{"compound": "ZnI2", "space_group": "I-42d", "method": "r²SCAN", "V/N [Å^3/atom]": 38.7}
{"compound": "Co2Mg3", "space_group": "P4132", "system": "compare: elements", "method": "BEEF-vdW", "DFT formation energy E_form (BEEF-vdW) [eV per atom]": 0.051, "BEEF-vdW ensemble spread in E_form [eV per atom]": 0.079}
{"compound": "Mg3Zn2O5", "space_group": "R-3m", "method": "r²SCAN", "heat of formation [eV per atom]": -2.40}
{"compound": "Al3Be6MgCa2P9", "space_group": "P63", "method": "r²SCAN", "heat of formation [eV per atom]": -0.69}
{"compound": "Be2MgS3", "space_group": "Cc", "method": "HSE", "theoretical Eg^dir [eV]": 4.38}
{"compound": "NiBa2As2", "space_group": "C2/m", "method": "r²SCAN", "V/N [Å^3/atom]": 27.2}
{"compound": "IrNiSr2O6", "space_group": "C2/m", "method": "r2SCAN+U", "signed distance to the hull of all other phases (positive above) [meV atom⁻¹]": -37}
{"compound": "Fe2CuO2F4", "space_group": "P42nm", "method": "r2SCAN+U", "magnetization M [Bohr magnetons per atom]": 0.11}